Simulation summary

- elemental silicon, As_Si–C_i complex, charge 0, spin 1/2, about Cs symmetry, nucleus: Si with 3 Si at 2.31 to 2.37 Å and 1 As at 2.34 Å, 3.36 Å from the atom with the most spin, mean of 2 alike: DD-PBE0 on HSE06 geometries (remark: sensitive to the k-mesh) Voronoi atomic spin population ρ 0.038 electrons